Computed values

CsCaSbBr6 (space group P312), (11-20) surface, 7.3 Å film by HSE06 → ionization potential 7.43 eV
Ni5O8(100) (space group C2/m), 4.5 Å film by r²SCAN (remark: not the ground state) → ionization potential 5.99 eV